Calculated properties

[LDA] AgAl4 (I4/mmm), (101) surface, 11.4 Å film: work function φ = 4.2 eV